Computed values

Calculations on a two-dimensional structure of Bi4 Sb1 Sc1 Te9 (Cm) (1 layer thick) with HSE06+D3(BJ) yield a calculated minimum vertical band gap of 1.713 eV.